Sr2As3P3 (Cm, #8) was studied in DFT-HSE06 (remark: doubtful: it includes the strain energy of another functional's geometry), where its alloy formation enthalpy from the C2/m parent compounds SrP3 and SrAs3 equals 35.31 meV atom⁻¹.